Crystal & Theory & Remark & Mass density ρ$_{m}$ [g/cc] \\
\hline
amorphous Sb15Ge9S44Te32 & r2SCAN+rVV10 & a learned potential made the glass & 4.42 \\